amorphous SiO2 with 4.1 OH per nm², reaction O-[C4H12NSi]* + Hf(NEtMe)4 → O-Hf(NEtMe)3* + [C4H12NSi]NEtMe (Hf(NEtMe)4 = tetrakis(ethylmethylamido)hafnium) at a full inhibitor layer of bis(dimethylamino)dimethylsilane (bound by SiMe2(NMe2)2 + H* → SiC4H12N* + C2H7N; 2.1 per nm²), 1.45 nm² cell, gas at 10 Pa
functional: transition-state theory on rev-vdW-DF2//r²SCAN+rVV10
remark: not checked against measurements; an unconfirmed saddle; one patch of a glass that a learned potential made; the slab has a lower form; with estimated vibrations
base-10 logarithm of the unimolecular rate constant from the adsorbed state in s⁻¹ at 250 °C: -14.9